* substitutional nitrogen on the silicon site in the vicinity of the polar-face 4H-SiC/SiO2 interface, 0.6 Å into the 4H-SiC from interface 2, the C face, (000-1), of 4H-SiC against SiO2, at a site bonded to 4 C: hybrid DFT (HSE06) (remark: one site in one model) net spin moment (charge state -1) 0.00 μB, length of the N atom's shortest bond, to C (charge state -1) 1.503 Å, intrinsic atomic orbital (IAO) charge of the N atom (charge state -1) -0.81 e